Calculated properties

Crystal, Space group, System, Method, Surface energy averaged over both terminations [J/m2], Energy of occupied surface states above the valence band maximum [eV], Mean tensile surface stress τ (in-plane average) [N/m]
BaGa2SiS6, P1, "(010) surface, ending in S over Ga and, on the other side, ending in S over Ba", r²SCAN, 0.41, 0.40, 0.3